First-principles data

Within SevenNet-0 (machine-learned potential), La₂LuScO₆ in P-6m2 is found to have a lowest optical phonon at the zone centre (negative if imaginary) of 78.92 cm⁻¹.

Within r²SCAN+D3(BJ), C₂H₆Br₂SSe in P2₁/c (1.5 GPa) is found to have a lowest optical phonon at the zone centre (negative if imaginary) of 21.39 cm⁻¹.